Simulation summary

- hexagonal GaN, Br_N center: r2SCAN meta-GGA nearest-neighbour Br–Ga distance, charge state +2 2.39 Å, off-centre displacement of the Br atom at charge +2 0.09 Å